Simulation summary

Within r2SCAN, Ni4RhPt5 (P4/mmm) is found to have a real part of the dielectric function at 633 nm of -17 and a dielectric loss factor ε″ at 633 nm wavelength of 24. Within r2SCAN, ScMgAu2Al2 (P-3m1) is found to have a nearest-neighbour Au–Al distance of 2.57 Å, a nearest-neighbour Mg–Al distance of 2.99 Å and a nearest-neighbour Sc–Au distance of 2.99 Å. SrCu2GaS4 (I-42m) was studied in r2SCAN, where its ΔE_f equals -0.99 eV atom⁻¹. InCrSe3 (Pnma) was studied in r²SCAN+rVV10, where its In 5s orbital occupancy per atom equals 1.0, its occupied In 5s band center relative to the valence band maximum equals -6.09 eV, its In 5p orbital occupancy per atom equals 1.6, its Cr 3d orbital occupancy per atom equals 4.7, its occupied Cr 3d band center relative to the valence band maximum equals -1.91 eV and its Se 4p orbital occupancy per atom equals 4.5. Mg2HfRh4Sn (P4/mmm) was studied in r2SCAN, where its ħω_p equals 3.54 eV, its square root of the mean-square Fermi velocity equals 5.44 ×10⁵ m/s, its ρλ equals 25.0 ×10⁻¹⁶ Ω m², its minimum plasma energy ħω_p equals 3.39 eV, its maximum plasma energy ħω_p equals 3.61 eV and its resistivity scaling figure of merit ρλ for the best axis equals 24.8 ×10⁻¹⁶ Ω m². KPrCr2O8 (P-3m1) was studied in r²SCAN shifted to the HSE06 gap (remark: 4f levels left out), where its direct-transition absorption onset at α = 1 × 10⁴ cm⁻¹ equals 4.16 eV, its theoretical absorption onset energy minus bandgap equals 0.06 eV, its direct-transition absorption onset at α = 10 × 10⁴ cm⁻¹ equals 4.21 eV, its direct-transition absorption coefficient α(589 nm) equals 0.00 per μm and its maximum theoretical PV efficiency for a 0.5-micrometer-thick absorber (direct absorption only) equals 0.0 %. Within r2SCAN, Ni9Sn2Ge (P4/mmm) is found to have an average QTAIM charge of Ni of -0.15 e, an average QTAIM charge of Sn of 0.58 e and an average QTAIM charge of Ge of 0.21 e. TiV6Cr2 (C2/m) was studied in r2SCAN, where its Cr quadrupolar coupling magnitude equals 3.30 MHz and its highest ν_NQR(Cr) equals 1.89 MHz. Within r²SCAN+rVV10 shifted to the HSE06 gap, Ba6N3H2I (P-3m1) is found to have a real part of the refractive index at 589 nm with the electric field perpendicular to c of 2.65 and a refractive index at 589 nm for light polarized along c of 2.68. SrAg2MgCl6 (R3) was studied in r²SCAN+rVV10, where its valence-band separation E_v1 − E_v2 equals 0.00 eV. C10H11ClO3 (Cc) was studied in r²SCAN+rVV10, where its electron effective mass m_n* (density of states) equals 12 mₑ, its effective density of states for electrons at T = 300 K equals 1e+21 cm⁻³, its spacing of the two lowest CBs equals 0.00 eV, its hole effective mass m_p* equals 10 mₑ, its valence band DOS mass equals 13 mₑ and its valence band effective density of states N_v at 300 K equals 1.2e+21 cm⁻³. Within r2SCAN, MnFe2Pt (I4/mmm) is found to have a logarithmic volume derivative of the magnetic moment of 0.68 and a bulk modulus of 159 GPa. Within r2SCAN, Y8Zn2Ga (C2/m) is found to have a 4d-projected local density of states at the Fermi level per eV per yttrium atom of 0.82, a 3d-projected local density of states at the Fermi level per eV per zinc atom of 0.014, a 4s-projected local density of states at the Fermi level per eV per gallium atom of 0.032 and a 4p-projected local density of states at the Fermi level per eV per gallium atom of 0.32. Within r²SCAN+rVV10, Fr2HgTe2 (C2/m) is found to have a volume per atom of 48.5 A^3/atom. NiTiAsO6 (P-31c) was studied in r²SCAN+U, where its largest sphere-integrated spin magnetisation equals 1.77 μ_B. Within r2SCAN, Ta5Al (Cmmm) is found to have an unscreened Drude plasma frequency ħω_p of 4.38 eV, a lowest bare plasma energy over all polarisations of 3.61 eV, an energy of the lowest plasmon mode of 21.18 eV, a LSPR quality factor −ε′/ε″ (λ = 633 nm) of 0.06, a percentage of solar radiation absorbed by an opaque slab of 39 % and a visible light transmittance of a 10 nm film of 19 %. Within r2SCAN, Yb4Hf3O12 (P-1) is found to have an absolute local spin moment on Yb including SOC of 0.85 μ_B. CsMgPuF6 (Imma) was studied in r²SCAN shifted to the HSE06 gap, where its direct-transition absorption onset at α = 1 × 10⁴ cm⁻¹ equals 4.01 eV, its theoretical absorption onset energy minus bandgap equals 0.02 eV, its direct-transition absorption onset at α = 10 × 10⁴ cm⁻¹ equals 4.61 eV, its direct-transition absorption coefficient α(589 nm) equals 0.00 per μm and its maximum theoretical PV efficiency for a 0.5-micrometer-thick absorber (direct absorption only) equals 0.0 %. RbNpH2Br8 (P-1) was studied in r²SCAN+rVV10, where its zz component of the Rb electric-field-gradient tensor in its principal axis system equals -3.55 ×10²¹ V/m², its Rb-site field-gradient asymmetry parameter equals 0.72, its Rb quadrupolar coupling magnitude equals 11.5 MHz, its highest ν_NQR(Rb) equals 6.20 MHz, its zz component of the H electric-field-gradient tensor in its principal axis system equals 1.80 ×10²¹ V/m² and its H-site field-gradient asymmetry parameter equals 0.01. Li2PtF6 (lithium hexafluoroplatinate(IV)) (P4_2/mnm) was studied in HSE06, where its theoretical E_gap equals 4.80 eV. CaTiRh (P4/nmm) was studied in r2SCAN, where its width of the photon-energy range with hyperbolic dispersion equals 0.00 eV and its absorptive part ε_2 of the interband dielectric function averaged from 800 to 2500 nm equals 22. Na3Nd2PmTe6 (C2/m) was studied in r²SCAN+rVV10 shifted to the HSE06 gap (remark: 4f levels left out), where its theoretical absorption onset energy minus bandgap equals 0.97 eV, its direct-transition absorption onset at α = 10 × 10⁴ cm⁻¹ equals 2.74 eV, its direct-transition absorption coefficient α(589 nm) equals 0.00 per μm and its maximum theoretical PV efficiency for a 0.5-micrometer-thick absorber (direct absorption only) equals 5.5 %. Within r2SCAN, Co6Sn2B (Fm-3m) is found to have a G of 60.1 GPa, a Young's modulus of elasticity of 161 GPa, a Poisson's ratio (μ) of 0.34, a ρ_calc of 9.38 g/cm^3, a bulk modulus of 167 GPa and an A^U of 1.5. Within r²SCAN+U, K2Cu3ZrF12 (C2) is found to have a nearest-neighbour Cu–F distance of 1.89 Å, a nearest-neighbour Zr–F distance of 2.00 Å and a nearest-neighbour K–F distance of 2.75 Å. Within r2SCAN, K4CdPu3O12 (Im-3m) is found to have an effective mass of electrons of 3.70 mₑ. Cs4NpBr7 (C2/m) was studied in r²SCAN+rVV10, where its electron effective mass m_n* (density of states) equals 7.6 mₑ, its effective density of states for electrons at T = 300 K equals 5.2e+20 cm⁻³, its energy offset of the next same-spin conduction band equals 0.00 eV, its energy separation to the opposite-spin conduction band minimum equals 0.81 eV, its hole effective mass m_p* equals 4.1 mₑ and its valence band DOS mass equals 5.0 mₑ. Within r²SCAN+rVV10, C4H10N3O5P (P-1) is found to have a hole effective mass m_h* at 9° to the [110] axis of 13 mₑ. CoTi3S6 (P-31c) was studied in r2SCAN, where its C11 equals 168 GPa, its C12 equals 32.5 GPa, its C13 equals 31.5 GPa, its C33 equals 118 GPa, its C44 equals 46.3 GPa and its C15 equals 8.0 GPa. La6GeSb5 (C2/m) was studied in r²SCAN+rVV10, where its G equals 27.0 GPa, its Young's modulus of elasticity equals 70.0 GPa, its Poisson's ratio (μ) equals 0.30, its ρ_calc equals 6.16 g/cm^3, its bulk modulus equals 57.2 GPa and its A^U equals 2.3. Ti6IrCu (I4/mmm) was studied in r2SCAN, where its electronic DOS at the Fermi energy equals 0.97 per eV per atom. Within r²SCAN+rVV10, Ti2Se3S (Pm) is found to have a C46 of -4.0 GPa. Within r2SCAN, Cs5KF6 (C2/m) is found to have a Cs 5p orbital occupancy per atom of 5.9, an occupied Cs 5p band center relative to the valence band maximum of -5.39 eV, a K 3p orbital occupancy per atom of 6.0, an occupied K 3p band center relative to the valence band maximum of -10.34 eV, a F 2p orbital occupancy per atom of 5.9 and an occupied F 2p band center relative to the valence band maximum of -0.49 eV.